Calculations on cubic WCr4Al in F-43m with DFT (LDA) yield an electronic density of states near the Fermi level (within about 0.4 eV) of 0.715 states/eV per atom.